DFT results

GeSb<sub>2</sub>Te<sub>4</sub> (space group No. 166) | PET-MAD-S 1.6 (machine-learned potential) | ΔE<sub>f</sub>: 0.03 eV atom⁻¹; vs lab value: formation enthalpy = -79.14 kJ/mol, or -0.1172 eV/atom (layered tetradymite-like, 298 K, silver-saturated, extrapolated from 455-505 K, EMF of galvanic cells)
Cs<sub>2</sub>Ni<sub>2</sub>PdSe<sub>4</sub> (space group No. 12) | DFT-LDA (remark: doubtful: it includes the strain energy of another functional's geometry) | ΔE<sub>f</sub>: -0.66 eV atom⁻¹